DFT results

When hexagonal VB2 is calculated with r2SCAN meta-GGA, the modulus of rigidity (G) is 256.3 GPa and the Young's modulus is 597 GPa. Experimentally, it has a Young's modulus of 510 GPa.

We ran r2SCAN meta-GGA on Ir2 Rh1 Sn3 (Amm2) and found that its modulus of rigidity (G) is 77 GPa and its Young's modulus is 201 GPa.

When Au3 Ga1 In2 (Cmcm) is calculated with r2SCAN meta-GGA, the modulus of rigidity (G) is 18 GPa and the Young's modulus is 51 GPa.

We ran r2SCAN meta-GGA on Cl1 S3 Zr2 (R-3m) and found that its modulus of rigidity (G) is 22 GPa and its Young's modulus is 56 GPa.

We ran r2SCAN+rVV10 on Al1 Ga2 In1 Sb4 (P-42m) and found that its modulus of rigidity (G) is 30 GPa and its Young's modulus is 76 GPa.

When Bi2 Cs2 Pb1 Sn1 (P212121) is calculated with r2SCAN meta-GGA, the modulus of rigidity (G) is 4 GPa and the Young's modulus is 11 GPa.

When C1 N7 O1 V9 (P-6m2) is calculated with r2SCAN meta-GGA, the modulus of rigidity (G) is 265 GPa and the Young's modulus is 633 GPa.

We ran r2SCAN meta-GGA on hexagonal Mn2P and found that its modulus of rigidity (G) is 87 GPa and its Young's modulus is 207 GPa.